Computed values

With r²SCAN+rVV10, we obtain for a surface Ru atom (bonded to 9 Ru, and to Cl and Si of the adsorbate; level with the adsorbate-free surface's top heavy atom) beside reacted SiH2Cl2 (split into Cl2Si (on Ru) and 2 × H (on Ru)) on pristine Ru(0001) (adsorption density 0.99 nm⁻²) (remark: other products may be lower) a min. Ru-Ru bond distance of 2.59 Å, an upper end of the Ru–Ru bond-length range of 2.77 Å, a r(Ru_surf–Cl_ads) of 2.52 Å and a r(Ru_surf–Si_ads) of 2.76 Å.